{"compound": "TiMoCN", "space_group": "I-4m2", "method": "PBEsol", "elastic constant C33 [GPa]": 688.9, "elastic constant C44 [GPa]": 83.81, "Poisson's ratio (Hill average)": 0.301, "longitudinal speed of sound in a polycrystal [km/s]": 8.529, "transverse speed of sound in a polycrystal [km/s]": 4.548, "elastic Debye temperature [K]": 708.1}
{"compound": "CoGe2Al6", "space_group": "P-62m", "method": "PBEsol", "elastic constant C33 [GPa]": 179.3, "elastic constant C44 [GPa]": 52.55, "Poisson's ratio (Hill average)": 0.233, "longitudinal speed of sound in a polycrystal [km/s]": 6.437, "transverse speed of sound in a polycrystal [km/s]": 3.796, "elastic Debye temperature [K]": 500.2}